Simulation summary

Q: What does rev-vdW-DF2 give for CH₃CH₂OH* → CH₃CHOH* + H* on Ru(0001) at a DMBD precoverage of 1.3 nm⁻² (1.59 nm² cell, dmbd: 2,3-dimethylbutadiene)?
A: The stretched C-H bond length in the TS geometry (bond breaking) is 1.50 angstrom, the ν_imag of the transition state (magnitude, slab frozen) is 921 cm-1, the net Bader charge on the adsorbate in the activated complex is -0.17 e and the ΔZPE‡ (forward) is -0.16 eV.